{"formula": "GeSiO4", "sg": "Cc", "case": "(010) surface, 13.3 Å film", "xc": "PBEsol", "electron affinity (EA) [eV]": 4.91}
{"formula": "(11-20)-oriented In2AsSb surface", "sg": "P3m1, trigonal", "case": "9.1 Å thick layer", "xc": "r²SCAN", "electron affinity (EA) [eV]": 3.99}
{"formula": "(1 1 0)-oriented zinc-blende gallium phosphide surface", "sg": "F-43m, cubic", "case": "7.8 Å thick layer", "xc": "PBE", "electron affinity (EA) [eV]": 4.08, "experiment": "electron affinity 3.45 eV (single crystal, (110) face, cleaved surface, approximate preliminary value, photoemission)"}
{"formula": "(0 0 1)-oriented monoclinic hafnium oxide surface", "sg": "P21/c, monoclinic", "case": "5.3 Å thick layer", "xc": "r²SCAN", "electron affinity (EA) [eV]": 2.61, "experiment": "HfO2 (phase not stated): electron affinity 2.7 eV"}